Computed values

Neutral As on the P site (site 3 of 4) in In4GaP4As (No. 8) (vs. pure elements, 30 atoms/cell) was studied in PET-MAD-S 1.6 (machine-learned potential), where its defect formation energy equals -0.1 eV.